r²SCAN gives Ag4PdSr [F-43m] a Pd 4d orbital occupancy per atom of 9.7, a band center ε_4d − E_F of occupied Pd states of -1.80 eV, an Ag 4d orbital occupancy per atom of 9.9 and a band center ε_4d − E_F of occupied Ag states of -4.96 eV.
r²SCAN gives AgPd [C2/m] a shear modulus of 46.5 GPa, a modulus of elasticity in tension of 126 GPa, a negative ratio of transverse to axial strain of 0.35, a mass density of 11.1 g cm⁻³, a K of 140 GPa and an A^U of 1.1.
r²SCAN+U predicts that VNb2O6 [P4_2/mnm] has a maximum sphere-projected spin moment of 2.04 μ_B and an E(best non-AM order) − E(best AM order) of -11 meV per magnetic atom.
HSE predicts that CdCrF6 [R-3] has a largest sphere-integrated Cr moment magnitude of 1.64 μ_B.